Calculations on a Gd-on-C substitution (GdC) in 4H-silicon carbide (4H polytype, quasi-cubic (k) C site, charge +2, 1 unpaired electron, Gd relaxed off the site, no free-carrier scattering, averaged over directions) with PBEsol (partly with r²SCAN force constants) + T-matrix and Boltzmann transport (remark: the same calculation in r2SCAN missed its lab check on dopants that give free carriers; the defect's scattering is probably a little low; leaves out scattering by the defect's spin or reorientation; may not be converged in the phonon mesh; from a small supercell, whose images affect the defect strongly; rough, as its distortion may be an artifact of one k-point) yield a defect concentration nd that lowers κL by 10% at 300 K of 7.9e+17 cm^-3 and a defect concentration nd that lowers κL by 50% at 300 K of 1.2e+19 cm^-3.
Calculations on the gas-phase dissociative electron attachment e⁻ + NbCl5(PMe3) → NbCl5⁻ + PMe3 with PBE0-D3(BJ)//ωB97X-D3(BJ) (remark: not checked against measurements) yield a 0 K thermochemical limit for the reaction of -1.76 eV.
Calculations on CH3 adsorbed on a Ru(10-15) slab already carrying 1.2 chd per nm² (1.69 nm² cell, chd: 1,3-cyclohexadiene) with optB88-vdW//rev-vdW-DF2 (remark: the same calculation in rev-vdW-DF2 missed its lab check on clean surfaces) yield a surface binding energy of the adsorbate, Eb (negative if bound) of -2.39 eV.
With optB88-vdW//rev-vdW-DF2, we obtain for HCHO on the (110) surface of molybdenum precovered with 10.7 fluorine atoms per nm² (1.12 nm² cell) (remark: the same calculation in rev-vdW-DF2 missed its lab check on clean surfaces; the layer rearranges into a higher form than its reference, and a lower one may exist; the layer has a lower arrangement that the search missed) a surface binding energy of the adsorbate, Eb (negative if bound) of -1.98 eV and an adsorption energy relative to that on the clean surface (positive = destabilized) of 0.35 eV.